Calculated properties

## MgPd4Zn4 intermetallic (I4/mmm)
r2SCAN results
density of states within about 0.2 eV of the Fermi energy: 0.376 states/eV per atom

## Au2Si (gold silicide) (Fm-3m)
r2SCAN results
density of states within about 0.2 eV of the Fermi energy: 0.345 states/eV per atom
Fermi velocity averaged over the Fermi surface: 12.20 10⁵ m/s
modulus of rigidity (Hill average): 31.53 GPa
VRH-averaged elastic modulus E: 87.67 GPa
c11: 175.1 GPa
c12: 111.8 GPa

## MgYCu2 (P63/mmc)
LAK results
density of states within about 0.2 eV of the Fermi energy: 0.696 states/eV per atom

## cubic BaFeO3 (Pm-3m), [001] axis strained uniaxially by +1.2%
TM results
density of states within about 0.2 eV of the Fermi energy: 0.231 states/eV per atom
spin polarization near the Fermi level: -17.18 %
highest spin moment of any atom: 2.948 Bohr magnetons
strain energy Es: 1.024 meV/atom
tension-positive uniaxial stress: 2.273 GPa

## TaRuCo2 (P4/mmm), -1.2% uniaxial strain along [100]
LDA results
density of states within about 0.2 eV of the Fermi energy: 0.981 states/eV per atom
Fermi velocity averaged over the Fermi surface: 3.369 10⁵ m/s
strain energy Es: 1.295 meV/atom
tension-positive uniaxial stress: -2.841 GPa

## MnNi5Cu2 (I4/mmm), at 12 GPa
r2SCAN results
density of states within about 0.2 eV of the Fermi energy: 0.517 states/eV per atom
spin polarization near the Fermi level: -43.63 %
highest spin moment of any atom: 3.410 Bohr magnetons

## RuNiAu5Al intermetallic (Pmm2)
r2SCAN results
density of states within about 0.2 eV of the Fermi energy: 0.814 states/eV per atom

## A15 V3Ge (Pm-3n)
rSCAN results
density of states within about 0.2 eV of the Fermi energy: 1.432 states/eV per atom

## inverse Heusler Mn2CoGe, (001) biaxial strain, ε = -0.75%
WC results
density of states within about 0.2 eV of the Fermi energy: 0.821 states/eV per atom
Fermi velocity averaged over the Fermi surface: 1.229 10⁵ m/s
spin polarization near the Fermi level: 97.83 %
highest spin moment of any atom: 2.551 Bohr magnetons

## ScCrFe2C (scandium chromium iron carbide) (P4/mmm)
HSE06 results
density of states within about 0.2 eV of the Fermi energy: 0.325 states/eV per atom
spin polarization near the Fermi level: -14.05 %
highest spin moment of any atom: 2.517 Bohr magnetons

## TaGeW2Si2 (Amm2)
TM results
density of states within about 0.2 eV of the Fermi energy: 0.543 states/eV per atom

## ScSiSe3 (Cmc2_1)
MS-B86bl results
density of states within about 0.2 eV of the Fermi energy: 0.188 states/eV per atom

## W2B3 (Imm2)
vdW-DF-C09 results
density of states within about 0.2 eV of the Fermi energy: 0.265 states/eV per atom

## HfCr4In3 intermetallic (P4/mmm)
HSE06 results
remark: doubtful: it relaxed to a cell whose proportions differ from the given one's by over 8%
density of states within about 0.2 eV of the Fermi energy: 0.395 states/eV per atom
spin polarization near the Fermi level: 13.54 %
modulus of rigidity (Hill average): 28.76 GPa
VRH-averaged elastic modulus E: 76.33 GPa
c11: 87.34 GPa
c12: 64.92 GPa

## Sc2W intermetallic (I4/mmm), with the lattice vectors of U2W
r2SCAN results
density of states within about 0.2 eV of the Fermi energy: 1.203 states/eV per atom
Fermi velocity averaged over the Fermi surface: 2.638 10⁵ m/s

## AsTe (Fm-3m), [001] axis strained uniaxially by -0.5%
PBEsol+SOC results
density of states within about 0.2 eV of the Fermi energy: 0.501 states/eV per atom
Fermi velocity averaged over the Fermi surface: 15.18 10⁵ m/s
strain energy Es: 0.275 meV/atom
tension-positive uniaxial stress: -0.717 GPa

## Ru2AgCu3 (Amm2), +3% uniaxial strain along [001]
AM05 results
density of states within about 0.2 eV of the Fermi energy: 1.132 states/eV per atom
strain energy Es: 5.503 meV/atom
tension-positive uniaxial stress: 4.319 GPa

## MoFe7 intermetallic (P-6m2)
PBEsol+SOC results
density of states within about 0.2 eV of the Fermi energy: 1.061 states/eV per atom
highest spin moment of any atom: 1.143 Bohr magnetons
magnitude of the largest atomic orbital magnetic moment: 0.033 Bohr magnetons

## TiCu2Ga5 intermetallic (I4/mmm), (001) biaxial strain, ε = +1%
AM05 results
density of states within about 0.2 eV of the Fermi energy: 0.309 states/eV per atom

## Mn3Pt intermetallic (Pm-3n)
PBEsol results
density of states within about 0.2 eV of the Fermi energy: 1.445 states/eV per atom
spin polarization near the Fermi level: 16.01 %
highest spin moment of any atom: 0.511 Bohr magnetons
experiment: Mn3Pt (Cu3Au type, Pm-3m): ordered moment = 3 μB (for Mn, 77 K, atomically ordered)

## Pt7Ge (platinum germanide) (Fm-3m), [110] axis strained uniaxially by +2%
AM05 results
density of states within about 0.2 eV of the Fermi energy: 1.105 states/eV per atom

## C40 TiSi2, (10-10) biaxial strain, ε = -2%
r²SCAN+D3(BJ) results
density of states within about 0.2 eV of the Fermi energy: 0.357 states/eV per atom
strain energy Es: 15.47 meV/atom
average in-plane stress (σxx + σyy)/2 (tensile > 0): -9.416 GPa

## W2AlC (tungsten aluminum carbide) (P6_3/mmc)
r2SCAN results
density of states within about 0.2 eV of the Fermi energy: 0.599 states/eV per atom

## Sr6Al2O (strontium aluminum oxide) (Fm-3m)
PBEsol results
density of states within about 0.2 eV of the Fermi energy: 1.254 states/eV per atom
modulus of rigidity (Hill average): 10.73 GPa
VRH-averaged elastic modulus E: 28.68 GPa
c11: 33.74 GPa
c12: 27.03 GPa
c44: 22.13 GPa

## Au2NiIn intermetallic (I4/mmm)
MS1 results
density of states within about 0.2 eV of the Fermi energy: 0.475 states/eV per atom
Fermi velocity averaged over the Fermi surface: 7.806 10⁵ m/s

## MoCo3Si5 (molybdenum cobalt silicide) (I-4m2)
LDA results
density of states within about 0.2 eV of the Fermi energy: 0.307 states/eV per atom

## CoNi3Si2 (cobalt nickel silicide) (P-6m2)
PBEsol results
density of states within about 0.2 eV of the Fermi energy: 0.629 states/eV per atom

## MgSnZnSe3 (magnesium tin zinc selenide) (P3m1)
PBEsol results
density of states within about 0.2 eV of the Fermi energy: 0.063 states/eV per atom

## Hf2Pt6B (hafnium platinum boride) (Fm-3m)
GAM results
density of states within about 0.2 eV of the Fermi energy: 0.902 states/eV per atom

## Lu4Pd5In intermetallic (P4/mmm), with the lattice vectors of Sc4Pd5In
r2SCAN results
density of states within about 0.2 eV of the Fermi energy: 0.512 states/eV per atom
modulus of rigidity (Hill average): 55.05 GPa
VRH-averaged elastic modulus E: 148.7 GPa
c11: 224.5 GPa
c12: 134.3 GPa
c13: 135.7 GPa

## Ti3Fe intermetallic (P6_3/mmc)
PBEsol results
density of states within about 0.2 eV of the Fermi energy: 1.342 states/eV per atom

## TiPd2 intermetallic (I4/mmm), pressurized to 20 GPa
OFR2 results
density of states within about 0.2 eV of the Fermi energy: 0.606 states/eV per atom
Fermi velocity averaged over the Fermi surface: 3.623 10⁵ m/s